- Bi2WO4(TeO3)2 (C2/c), Bi_Te defect, in the growth that favours it most: r2SCAN+rVV10 with HSE06 band edges formation energy for EF in the middle of the band gap 0.66 eV
- CaFeCl6 (calcium iron chloride) (C2/c): r2SCAN+U+rVV10 net magnetization 0.0 Bohr magnetons per atom
- Bi2TeSe2 (R3m), electrons: r2SCAN + SOC (remark: The undoped crystal's own electrons and holes change the coefficient by 10 μV/K or more up to 10¹⁸ per cm³ at 300 K, up to 10¹⁹ at 600 K and up to 10²⁰ at 900 K, and the second set's often at heavier doping and lower temperature too. Those values hang on the gap, and on giving electrons and holes the same relaxation time. r2SCAN usually makes a gap too narrow. HSE06 gives these bands a gap of 0.05 eV) Seebeck coefficient at 900 K and a carrier concentration of 1e+18 cm⁻³ -10 μV/K
- Pd3PtSi2 (palladium platinum silicide) (Pmc2_1): r2SCAN meta-GGA Pt-site Vzz -2.58 ×10²¹ V/m², asymmetry parameter η of the Pt EFG tensor 0.57
- intermetallic MnNiIr2 (I-4m2): r2SCAN meta-GGA Mn-site Vzz 0.32 ×10²¹ V/m², size of the Mn NMR quadrupolar coupling CQ 2.58 MHz, maximum manganese nuclear quadrupole resonance (NQR) frequency 0.775 MHz
- intermetallic NbVNi3 (Cmcm): r2SCAN + SOC magnetocrystalline anisotropy constant 0.051 MJ/m³, magnetocrystalline anisotropy energy 0.020 meV per magnetic atom
- Na4P2S6 (C2/m): r2SCAN meta-GGA polaron-renormalised hole mass 5.2 m0
- Sc3IrZn8 (R3m), 193Ir Mössbauer spectrum: r2SCAN meta-GGA nuclear quadrupole splitting of Ir 0.21 mm/s, Ir-site Vzz 1.33 ×10²¹ V/m², asymmetry parameter η of the Ir EFG tensor 0.00
- orthorhombic TlF(100)/orthorhombic FeSe2(001) stack: r2SCAN+rVV10 with HSE06 band edges valence band lineup (TlF measured from FeSe2) -1.30 eV, conduction band lineup (TlF measured from FeSe2) 0.58 eV
- Rb3Tl2I5 (rubidium thallium iodide) (C2/m), Tl_i defect: HSE06 hybrid DFT (0/1-) CTL below the CBM 0.71 eV
- intermetallic NiRu (Pmmn): r2SCAN meta-GGA paramagnetic Curie temperature θp 72 K
- melt-quenched amorphous Fe0.69Zr0.13Ni0.11B0.07: r2SCAN meta-GGA (remark: a learned potential made the glass; the density missed its lab check) mean coordination by solid-angle shells 12.300, mean bond length by solid-angle shells 2.618 Å